compound & space group & theory & result \\
\hline
Cu$_4$Ge$_2$Zr$_3$ & P$\bar{6}$2m, no. 189 & DFT (r2SCAN) & nearest neighbours (Cu–Ge) 2.50 Å; nearest neighbours (Cu–Cu) 2.52 Å; nearest neighbours (Zr–Cu) 2.61 Å \\
Al$_5$MoRu$_6$ & Cmmm, no. 65 & DFT (r2SCAN) & nearest neighbours (Ru–Al) 2.58 Å; nearest neighbours (Mo–Ru) 2.60 Å \\
Cl$_6$K$_2$PbTl & P2$_1$/c, no. 14 & r2SCAN+rVV10 & nearest neighbours (Tl–Cl) 2.82 Å; nearest neighbours (Pb–Cl) 2.83 Å; nearest neighbours (K–Cl) 3.11 Å \\
CaPtSi$_3$Y & Imm2, no. 44 & DFT (r2SCAN) & nearest neighbours (Si–Si) 2.33 Å; nearest neighbours (Pt–Si) 2.37 Å; nearest neighbours (Y–Si) 3.07 Å; nearest neighbours (Ca–Si) 3.08 Å \\
IrSe$_3$Y$_4$ & Cmmm, no. 65 & DFT (r2SCAN) & nearest neighbours (Y–Ir) 2.74 Å; nearest neighbours (Y–Se) 2.91 Å \\
LiS$_4$Sm$_2$Tl & Cmcm, no. 63 & r2SCAN+rVV10 & nearest neighbours (Li–S) 2.36 Å; nearest neighbours (Sm–S) 2.77 Å; nearest neighbours (Tl–S) 3.15 Å \\
Cs$_3$O$_2$S$_2$V & Imm2, no. 44 & r2SCAN+rVV10 & nearest neighbours (V–O) 1.67 Å; nearest neighbours (V–S) 2.20 Å; nearest neighbours (Cs–O) 2.85 Å; nearest neighbours (Cs–S) 3.30 Å \\
HgTe$_4$V$_2$ & C2/m, no. 12 & r2SCAN+rVV10 & nearest neighbours (V–Te) 2.66 Å; nearest neighbours (Hg–Te) 3.06 Å \\
AgCl$_4$K & C2/c, no. 15 & r2SCAN+rVV10 & nearest neighbours (Ag–Cl) 2.30 Å; nearest neighbours (K–Cl) 3.22 Å \\
Cr$_5$Rh$_6$Si & Immm, no. 71 & DFT (r2SCAN) & nearest neighbours (Rh–Si) 2.46 Å; nearest neighbours (Cr–Rh) 2.55 Å; nearest neighbours (Cr–Cr) 2.66 Å \\
Au$_2$CaGa$_6$ & P4/mmm, no. 123 & DFT (r2SCAN) & nearest neighbours (Au–Ga) 2.67 Å; nearest neighbours (Ga–Ga) 2.88 Å; nearest neighbours (Ca–Au) 3.18 Å \\
CsGa$_2$H$_8$K & R$\bar{3}$, no. 148 & DFT (r2SCAN) & nearest neighbours (Ga–H) 1.58 Å; nearest neighbours (K–H) 2.74 Å; nearest neighbours (Cs–H) 3.21 Å \\
Ag$_4$Mg$_2$Sc$_3$ & P$\bar{3}$m1, no. 164 & DFT (r2SCAN) & nearest neighbours (Mg–Ag) 2.80 Å; nearest neighbours (Sc–Ag) 2.84 Å \\
FeAu3 & P4/mmm & DFT (r2SCAN) & nearest neighbours (Fe–Au) 2.73 Å; nearest neighbours (Au–Au) 2.85 Å \\
Al$_3$CaPd$_3$Y$_2$ & Amm2, no. 38 & DFT (r2SCAN) & nearest neighbours (Pd–Al) 2.63 Å; nearest neighbours (Y–Pd) 2.93 Å; nearest neighbours (Ca–Pd) 2.96 Å \\
Co$_4$Ge$_6$Zn & I$\bar{4}$2m, no. 121 & DFT (r2SCAN) & nearest neighbours (Co–Ge) 2.28 Å; nearest neighbours (Co–Zn) 2.77 Å \\
K3MnRh3S8 & R-3m & DFT (r2SCAN) & nearest neighbours (Rh–S) 2.39 Å; nearest neighbours (Mn–S) 2.40 Å; nearest neighbours (K–S) 3.13 Å \\
C$_8$N$_8$Ni$_2$W & I4/mcm, no. 140 & DFT (r2SCAN) & nearest neighbours (C–N) 1.16 Å; nearest neighbours (Ni–N) 1.82 Å; nearest neighbours (W–C) 2.14 Å \\
BiMg$_5$Sc$_6$ & Cmmm, no. 65 & DFT (r2SCAN) & nearest neighbours (Sc–Mg) 3.03 Å; nearest neighbours (Sc–Bi) 3.12 Å \\
In$_3$Te$_6$Tm$_2$Y & C2/m, no. 12 & r2SCAN+rVV10 & nearest neighbours (Tm–Te) 3.04 Å; nearest neighbours (Y–Te) 3.08 Å; nearest neighbours (In–Te) 3.36 Å \\
NaBi2OsO6 & R3 & DFT (r2SCAN) & nearest neighbours (Os–O) 1.97 Å; nearest neighbours (Na–O) 2.23 Å; nearest neighbours (Bi–O) 2.33 Å \\
Cu$_3$F$_9$K & Amm2, no. 38 & DFT (r2SCAN) & nearest neighbours (Cu–F) 1.88 Å; nearest neighbours (K–F) 2.85 Å \\
Rh$_6$Sc$_5$Zn & Immm, no. 71 & DFT (r2SCAN) & nearest neighbours (Sc–Rh) 2.65 Å; nearest neighbours (Rh–Zn) 2.74 Å \\
Al$_8$CoFe$_2$ & C2/m, no. 12 & DFT (r2SCAN) & nearest neighbours (Co–Al) 2.37 Å; nearest neighbours (Fe–Al) 2.45 Å \\
Mn$_2$Pd$_5$Pt$_5$ & C2/m, no. 12 & DFT (r2SCAN) & nearest neighbours (Pd–Pt) 2.73 Å; nearest neighbours (Pt–Pt) 2.73 Å; nearest neighbours (Mn–Pd) 2.74 Å; nearest neighbours (Mn–Pt) 2.74 Å \\
SrFeNiAs2 & I-4m2 & DFT (r2SCAN) & nearest neighbours (Fe–As) 2.37 Å; nearest neighbours (Ni–As) 2.37 Å; nearest neighbours (Sr–As) 3.30 Å \\
Ga$_{12}$RhSc$_3$ & P4/mmm, no. 123 & DFT (r2SCAN) & nearest neighbours (Ga–Ga) 2.69 Å; nearest neighbours (Rh–Ga) 2.69 Å; nearest neighbours (Sc–Ga) 2.88 Å \\
AuGa$_3$Sc$_4$ & Pmm2, no. 25 & DFT (r2SCAN) & nearest neighbours (Ga–Ga) 2.64 Å; nearest neighbours (Au–Ga) 2.72 Å; nearest neighbours (Sc–Ga) 2.81 Å; nearest neighbours (Sc–Au) 2.82 Å \\
BiS$_3$Sc & P2$_1$/m, no. 11 & r2SCAN+rVV10 & nearest neighbours (Sc–S) 2.53 Å; nearest neighbours (Bi–S) 2.64 Å \\
Cl$_6$Cs$_2$RbY & Pmmn, no. 59 & r2SCAN+rVV10 & nearest neighbours (Y–Cl) 2.61 Å; nearest neighbours (Rb–Cl) 3.12 Å; nearest neighbours (Cs–Cl) 3.49 Å \\
GaGe$_2$NaO$_6$ & C2/c, no. 15 & DFT (r2SCAN) & nearest neighbours (Ge–O) 1.72 Å; nearest neighbours (Ga–O) 1.93 Å; nearest neighbours (Na–O) 2.40 Å \\
KPb2PuBr8 & P2/m & r2SCAN+U & nearest neighbours (Pu–Br) 2.89 Å; nearest neighbours (Pb–Br) 2.95 Å; nearest neighbours (K–Br) 3.22 Å \\